HfSiGe2O8 in #12 | DFT (PBEsol) | hole mass (harmonic mean over directions): 1.550 m_e | shear modulus (Hill average): 132.5 GPa | Young's modulus (Hill average): 335.4 GPa | Poisson's ratio (Hill average): 0.266 | longitudinal speed of sound in a polycrystal: 7.786 km/s
AgC4N3 in Ima2, at 4 GPa | MS1 (remark: doubtful) | hole mass (harmonic mean over directions): 2.572 m_e
silica in #9, +3% [010]/[001] shear strain | HSE06 hybrid DFT (remark: doubtful) | hole mass (harmonic mean over directions): 2.051 m_e
BaTiS4 in C2/c | HSE06 hybrid DFT (remark: doubtful) | hole mass (harmonic mean over directions): 1.107 m_e
Ga2STe2 in #12, +1.2% [001]/[010] shear strain | r2SCAN+D3(BJ) | hole mass (harmonic mean over directions): 0.405 m_e | energy relative to the unstrained cell: 0.119 meV/atom | shear stress: 0.107 GPa
Na3AsS4 in I-43m | v2-sregTM | hole mass (harmonic mean over directions): 1.053 m_e
Ge4RuP4 in #1, -0.75% strain applied along the [100] axis | MS2 | hole mass (harmonic mean over directions): 1.256 m_e
cubic calcium metasilicate perovskite in #221, under 6 GPa pressure | GLLB-SC (remark: doubtful) | hole mass (harmonic mean over directions): 1.043 m_e
GaAl2BN4 in #44 | DFT-LDA | hole mass (harmonic mean over directions): 1.345 m_e
InAl5AsSb5 in #156 | OFR2 | hole mass (harmonic mean over directions): 0.176 m_e
C6F4S4 in #14 | rVV10 | hole mass (harmonic mean over directions): 1.878 m_e
LiTiRhSn in F-43m | MGGAC (remark: doubtful) | hole mass (harmonic mean over directions): 0.944 m_e
AgAs2BiSe6, sheet | revTPSS | hole mass (harmonic mean over directions): 0.306 m_e
SrCaMgPAs in #36 | GLLB-SC | hole mass (harmonic mean over directions): 0.653 m_e
BaSrGeS4 in #11, uniaxial [100] strain of -2.4%, laterally clamped | r2SCAN meta-GGA | hole mass (harmonic mean over directions): 0.716 m_e | energy relative to the unstrained cell: 3.412 meV/atom | uniaxial stress, positive in tension: -1.612 GPa
ScSb5Te9 in P3m1 | DFT-LDA (remark: doubtful: the gap is so narrow that the bands may be inverted) | hole mass (harmonic mean over directions): 0.222 m_e
C26H18N4Ni in #36, under 3 GPa pressure | rVV10 (remark: doubtful) | hole mass (harmonic mean over directions): 2.996 m_e
ordered Hf0.125Ti0.875O2 in #1, +1% strain applied along the [001] axis | GFN1-xTB (tight binding) | hole mass (harmonic mean over directions): 2.687 m_e | energy relative to the unstrained cell: 0.494 meV/atom | uniaxial stress, positive in tension: 1.651 GPa
lithium phosphate in #121 | WC (remark: doubtful) | hole mass (harmonic mean over directions): 4.227 m_e
C3H6N6O5 in #14 | rVV10 (remark: doubtful) | hole mass (harmonic mean over directions): 7.826 m_e
HgAlBr4 in #2 | DFT-LDA | hole mass (harmonic mean over directions): 1.138 m_e
alpha-CsReO4 in I41/amd | DFT (PBEsol) (remark: doubtful) | hole mass (harmonic mean over directions): 3.518 m_e
RbMgCuTe2 in I-4m2, +1% uniaxial strain along [110] | OFR2 (remark: doubtful) | hole mass (harmonic mean over directions): 0.579 m_e
C22H12S2 in #1 | SCC-DFTB+LJ (tight binding) | hole mass (harmonic mean over directions): 3.793 m_e